First-principles data

α-quartz silicon(IV) oxide (P3_221, No. 154), H at an interstitial site, total magnetic moment 1 μB for q = 0 and 0 μB for q = -1; HISS (remark: one charge is never the lowest (negative U); such values missed their lab check); E_em^vert (e⁻ capture, initial q = 0): 0.68 eV; vertical defect-to-conduction-band transition energy, initial charge -1: 6.35 eV; photon energy of vertical emission on hole capture at charge -1, if radiative: 2.62 eV; vertical absorption energy for exciting a valence band electron to the defect at charge 0: 8.30 eV
alpha-aluminum(III) oxide, Br dopant on an O site, total magnetic moment 2 μB for q = +3 and 1 μB for q = +2; DD-r2SCAN (remark: one charge is never the lowest (negative U); the spin is unsure; such values missed their lab check); E_em^vert (e⁻ capture, initial q = +3): 6.74 eV; vertical defect-to-conduction-band transition energy, initial charge +2: 10.00 eV; photon energy of vertical emission on hole capture at charge +2, if radiative: 0.15 eV; vertical absorption energy for exciting a valence band electron to the defect at charge +3: 3.41 eV
Si (elemental silicon), Zn-Li pair (Zn_Si–Li_i), total magnetic moment 1 μB for q = 0 and 0 μB for q = -1; DD-r2SCAN (remark: such values missed their lab check); E_em^vert (e⁻ capture, initial q = 0): 0.80 eV; vertical absorption energy for exciting a valence band electron to the defect at charge 0: 0.35 eV
4H-SiC (P63mc), Pd on Si's site, on the hexagonal site of Si, net spin 2 μB at charge 0 and 3 μB at charge -1; HISS (remark: such values missed their lab check); E_em^vert (e⁻ capture, initial q = 0): 1.67 eV; vertical defect-to-conduction-band transition energy, initial charge -1: 2.30 eV; photon energy of vertical emission on hole capture at charge -1, if radiative: 1.38 eV; vertical absorption energy for exciting a valence band electron to the defect at charge 0: 2.01 eV
beta-Si3N4 (P63/m), interstitial Fe, net spin 3 μB at charge -1 and 2 μB at charge -2, in a metastable form at charge -2; HISS (remark: such values missed their lab check); E_em^vert (e⁻ capture, initial q = -1): 0.22 eV; vertical defect-to-conduction-band transition energy, initial charge -2: 1.61 eV; photon energy of vertical emission on hole capture at charge -2, if radiative: 5.01 eV; vertical absorption energy for exciting a valence band electron to the defect at charge -1: 6.41 eV
monoclinic hafnium(IV) oxide, As dopant on a Hf site, total magnetic moment 0 μB for q = -3 and 1 μB for q = -4; r²SCAN (remark: one charge is never the lowest (negative U); the same atoms are lower as another defect; a lower electronic state was found; it has rearranged away from the named sites; one charge would lose its carrier to a band; the host also self-traps holes; such energies were too low in their lab check); photon energy of vertical emission on hole capture at charge -4, if radiative: 2.02 eV
monoclinic HfZrO4 (hafnium zirconate) (Pc, No. 7), Co dopant on a Hf site, total magnetic moment 4 μB for q = -1 and 3 μB for q = -2; DD-r2SCAN (remark: such values missed their lab check); E_em^vert (e⁻ capture, initial q = -1): 2.83 eV; vertical defect-to-conduction-band transition energy, initial charge -2: 5.06 eV
beta-gallium sesquioxide, W dopant on a Ga site, Ga site surrounded by 6 O atoms averaging 2.00 Å away, m_tot(q = +1) = 2 μB, m_tot(q = 0) = 3 μB; HISS (remark: the host also self-traps holes; such values missed their lab check); photon energy of vertical emission on hole capture at charge 0, if radiative: 3.54 eV
zinc-blende SiGe, S dopant on a Si site, chemically ordered alloy, total spin moment of 1 μ_B in the +1 charge state and 0 μ_B in the 0 charge state; HISS (remark: such values missed their lab check); E_em^vert (e⁻ capture, initial q = +1): 0.28 eV; vertical defect-to-conduction-band transition energy, initial charge 0: 0.34 eV; photon energy of vertical emission on hole capture at charge 0, if radiative: 1.01 eV; vertical absorption energy for exciting a valence band electron to the defect at charge +1: 1.07 eV
InGaZnO4 (P2/m), vacancy of In, with its cations ordered, on the In site with 6 O neighbours at a mean 2.19 Å, net spin 2 μB at charge -1 and 1 μB at charge -2; r²SCAN (remark: one charge is never the lowest (negative U); such energies were too low in their lab check); E_em^vert (e⁻ capture, initial q = -1): 0.97 eV; vertical absorption energy for exciting a valence band electron to the defect at charge -1: 0.82 eV
monoclinic ZrO2 (P21/c), Mo on Zr's site, net spin 0 μB at charge +2 and 1 μB at charge +1; r²SCAN (remark: such energies were too low in their lab check); E_em^vert (e⁻ capture, initial q = +2): 1.70 eV; vertical defect-to-conduction-band transition energy, initial charge +1: 3.34 eV
AlN (aluminium nitride), missing Al atom, total magnetic moment 2 μB for q = +1 and 3 μB for q = 0; HSE06 (remark: may be a broken-symmetry spin state; such energies were too low in their lab check); E_em^vert (e⁻ capture, initial q = +1): 4.14 eV; vertical defect-to-conduction-band transition energy, initial charge 0: 5.04 eV; photon energy of vertical emission on hole capture at charge 0, if radiative: 0.56 eV; vertical absorption energy for exciting a valence band electron to the defect at charge +1: 1.45 eV
diamond-cubic Ge (Fd-3m), Mn on Ge's site, net spin 4 μB at charge -1 and 5 μB at charge -2; DD-r2SCAN (remark: such values missed their lab check); E_em^vert (e⁻ capture, initial q = -1): 0.23 eV; vertical defect-to-conduction-band transition energy, initial charge -2: 0.34 eV; photon energy of vertical emission on hole capture at charge -2, if radiative: 0.37 eV; vertical absorption energy for exciting a valence band electron to the defect at charge -1: 0.47 eV
GaAs (gallium monoarsenide), Ru dopant on a Ga site, total magnetic moment 1 μB for q = 0 and 2 μB for q = -1; HISS (remark: the spin is unsure; such values missed their lab check); E_em^vert (e⁻ capture, initial q = 0): 0.45 eV; vertical defect-to-conduction-band transition energy, initial charge -1: 0.83 eV; photon energy of vertical emission on hole capture at charge -1, if radiative: 0.89 eV; vertical absorption energy for exciting a valence band electron to the defect at charge 0: 1.27 eV
wurtzite ZnO (P63mc), vacancy of O next to a vacancy of O, net spin 1 μB at charge +3 and 0 μB at charge +2; HISS (remark: one charge is never the lowest (negative U); the pair isn't bound at some charges; such values missed their lab check); E_em^vert (e⁻ capture, initial q = +3): 1.22 eV; vertical absorption energy for exciting a valence band electron to the defect at charge +3: 2.24 eV
GaN (gallium mononitride), Sn-vacancy pair (Sn_Ga–v_Ga), total magnetic moment 1 μB for q = -1 and 0 μB for q = -2; DD-r2SCAN (remark: such values missed their lab check); E_em^vert (e⁻ capture, initial q = -1): 0.80 eV; vertical defect-to-conduction-band transition energy, initial charge -2: 2.09 eV; photon energy of vertical emission on hole capture at charge -2, if radiative: 1.60 eV; vertical absorption energy for exciting a valence band electron to the defect at charge -1: 2.89 eV